{"compound": "hexagonal AlCrTaC", "space_group": "P-6m2, hexagonal", "system": "neutral Al vacancy (next to 6 Al and 6 Ta), cell size N_atoms = 32", "method": "PBEsol", "remark": "doubtful", "net spin magnetic moment per cell [μB]": 0.000}
{"compound": "cubic PtSrBa (110) surface", "space_group": "F-43m, cubic", "system": "21.0 Å slab", "method": "r2SCAN", "average nearest-neighbor distance [Å]": 3.182, "vertical distance between the film's topmost and bottommost nuclei [Å]": 19.02, "minimum atomic pair distance r_min [Å]": 3.014}
{"compound": "Rh3Pt5", "space_group": "I4/mmm", "system": "neutral Rh vacancy (next to 10 Pt and 2 Rh), 32-atom cell, Rh-rich", "method": "r2SCAN", "defect formation energy [eV]": 0.81}
{"compound": "tetragonal Cr2MgTe4", "space_group": "I4_1/amd, tetragonal", "system": "Cr-site Zn, site fraction 1/8", "method": "PET-OMat-S (machine-learned potential)", "ΔE_sub [eV]": 0.40}